When the (11-20) surface plane of trigonal Al2As2GaP in P3m1, no. 156 (7.9 Å thick layer) is calculated with HSE06@PBE, the CBM depth below vacuum is 4.0 eV.
When the (11-20) surface plane of beta-N2SZr2 (5.4 Å thick layer) is calculated with LDA, the specific surface energy is 1.8 J/m^2.
We ran rVV10 on a sheet of SnSb2Se2Te2 in R3m (1 layer) and found that its hole effective mass (harmonic mean over directions) is 0.333 m0.
We ran LDA on monoclinic arsenic selenide in C2/m, no. 12 and found that its hole effective mass (harmonic mean over directions) is 0.220 m0.
We ran PBE on the (100) surface plane of monoclinic Rh-Co-Al compound Rh3Co2Al5 in C2/m, no. 12 (18.0 Å thick layer) and found that its work function φ is 4.5 eV.
When the (010) surface plane of orthorhombic titanium platinum silicide (TiPtSi2) in Pmc2_1, no. 26 (9.4 Å thick layer) is calculated with r2SCAN, the work function φ is 4.8 eV.
We ran vdW-DF2 on Ca_Sr in hexagonal strontium digallide in P6/mmm, no. 191 (1 of 8 replaced) and found that its density of states N(E) averaged over approximately EF ± 0.4 eV is 0.429 states/eV per atom.
When trigonal ordered CuGa0.5Al0.5O2 in P-3m1, no. 164 is calculated with PBE, the lattice parameter a is 2.948 angstrom and the unit-cell parameter c is 11.48 angstrom.
When the (001) surface plane of orthorhombic nickel monosilicide in Pnma, no. 62 (8.5 Å thick layer) is calculated with SevenNet-0 (machine-learned potential), the specific surface energy is 1.4 J/m^2.
When the (001) surface plane of rock-salt rubidium chloride in Fm-3m, no. 225 (13.1 Å thick layer) is calculated with HSE06, the valence band maximum below the vacuum level is 6.9 eV.
We ran AM05 on tetragonal ordered Hf0.5Ti0.5O2 in I4_1/a, no. 88 (remark: doubtful: it includes the strain energy of another functional's geometry) and found that its mixing energy relative to HfO2 and TiO2 in the P42/nmc structure is -62.05 meV per atom.
When the (11-20) surface plane of hexagonal tantalum indium sulfide (TaInS2) in P-6m2, no. 187 (10.0 Å thick layer) is calculated with PBE, the specific surface energy is 1.0 J/m^2.